Simulation summary

## KTlCu2Cl4(100) surface (I222, no. 23), 11.0 Å thick
N12 results
remark: doubtful: it includes the strain energy of another functional's geometry
specific surface energy: 0.1 J/m²